Formula, System, Functional, Remark, "log10 of the net rate per site in s⁻¹ at 150 °C, ignoring competing reactions", "log10 of the net rate per site in s⁻¹ at 250 °C, ignoring competing reactions", "log10 of the net rate per site in s⁻¹ at 350 °C, ignoring competing reactions"
amorphous SiO2 with 4.1 OH per nm², "reaction [C4H12NSi]* + Ru(C6H6)(chd) → [C4H12NSi]Ru(C6H6)* + chd (Ru(C6H6)(chd) = (benzene)(1,3-cyclohexadiene)ruthenium) at a full inhibitor layer of bis(dimethylamino)dimethylsilane (bound by SiMe2(NMe2)2 + H* → SiC4H12N* + C2H7N; 2.1 per nm²), less one molecule per cell,, 1.45 nm² cell, gas at 10 Pa", transition-state theory on optB88-vdW//r2SCAN+rVV10, not checked against measurements; a spectator ligand has slipped on or left its metal; an unconfirmed saddle; one patch of a glass that a learned potential made; the reference layer relaxed to a lower form; the slab has a lower form; with estimated vibrations, -20.5, -16.8, -14.3